DFT results

According to r2SCAN on HSE06 geometries, Ag on Zn's site next to In on Zn's site in wurtzite ZnO (space group P63mc) (charge +1, spin 1/2, about C1 symmetry, nucleus: Zn with 4 O at 1.95 to 1.99 Å, 3.05 Å from the atom with the most spin) (remark: the sign means little, as η is near 1) has an eQV_zz/h (⁶⁷Zn) of -6.84 MHz.
At the r2SCAN on HSE06 geometries level, zinc at the gallium position paired with a vacancy on the arsenic sublattice in GaAs (charge +1, spin 1/2, about Cs symmetry, nucleus: Zn with 3 As at 2.39 Å, part of the defect, 4.26 Å from the atom with the most spin) (remark: this charge is never the stable one) shows an eQV_zz/h (⁶⁷Zn) of 53.7 MHz and a net spin within the atom's Voronoi cell of 0.041 electrons.
According to PBEsol on HSE06 geometries, gold at the gallium position in InGaZnO4 (space group P2/m, monoclinic) (Ga and Zn ordered in rows, charge -1, spin 1/2, about Cs symmetry, nucleus: Zn with 5 O at 1.99 to 2.12 Å, 3.13 Å from the atom with the most spin, mean of 2 alike) has an eQV_zz/h (⁶⁷Zn) of -11.8 MHz and a net spin within the atom's Voronoi cell of 0.000 electrons.
According to PBEsol on HSE06 geometries, a substitutional selenium atom paired with a substitutional zinc atom in Si (charge +1, spin 1/2, about Cs symmetry, nucleus: Zn with 3 Si at 2.33 to 2.40 Å and 1 Se at 2.62 Å, part of the defect, 2.4 Å from the atom with the most spin) (remark: probably depends on the cell's size; the sign means little, as η is near 1) has an eQV_zz/h (⁶⁷Zn) of -32.9 MHz.
At the r2SCAN on HSE06 geometries level, yttrium at the aluminum position paired with zinc at the aluminum position in α-Al2O3 (space group R-3c, rhombohedral) (charge +1, spin 1, about C1 symmetry, nucleus: Zn with 4 O at 1.87 to 2.05 Å, part of the defect, 2.51 Å from the atom with the most spin) shows an eQV_zz/h (⁶⁷Zn) of 33.6 MHz and a net spin within the atom's Voronoi cell of 0.041 electrons.